Calculated properties

Compound, Space group, Functional, Remark, Cell volume per atom [A^3/atom]
Ga2MoTa3C2, P3m1, r2SCAN+SOC, -, 14.0
Pd3Cu2, I4/mmm, DFT-PBEsol, -, 13.3
PtRh2, P-3m1, DFT-r2SCAN, -, 14.3
ordered Cd0.5Hg0.5Se, Cm, DFT-HSE06, -, 29.3
Al2ZnPt3Zr3, Amm2, DFT-PBEsol, -, 17.3
Au2La3Si4, C2/m, PET-MAD-S 1.6 (machine-learned potential), -, 22.8
Al5NiCuRu3, Pm, DFT-PBEsol, -, 12.9
Ga3Co2Ti3, P-62m, PET-OMat-S (machine-learned potential), -, 14.5
RhBa3C3N3, P63/m, DFT-PBEsol, -, 20.9
TiSr3Ba3O8, C2/m, SevenNet-l3i5+D3(BJ) (machine-learned potential), -, 18.7
ordered CdS0.6Se0.4, Immm, DFT-PBEsol, -, 20.6
Zr2HfCa3N6, C2/m, r2SCAN+rVV10, -, 13.1
ordered Al0.625Ga0.375P0.5As0.5, Cm, GFN1-xTB (tight binding), -, 23.4
CuPt2, Cmcm, SevenNet-l3i5 (machine-learned potential), -, 14.5
SnCdCl6, R-3, DFT-HSE06, -, 25.5
BaMo2F8, Immm, DFT-PBEsol, not the ground state, 14.5
Mg2Sr3, P4/mmm, AM05, -, 38.2
Pt3Co3WTi, P-4m2, MACE-MPA-0 (machine-learned potential), -, 13.9
Ga6PAs2Sb3, Cm, DFT-HSE06, -, 25.3
orthorhombic SnMgN2, -, DFT-HSE06, -, 13.8
Sn2Ga3NiY3, P-62m, DFT-PBEsol, -, 20.9
CrMg3N4, C2/m, DFT-r2SCAN, -, 11.6
Ta4RuRh3Ga2Al2, Imm2, DFT-r2SCAN, -, 15.1
AuPtW, P4/nmm, PET-OMat-S (machine-learned potential), -, 16.5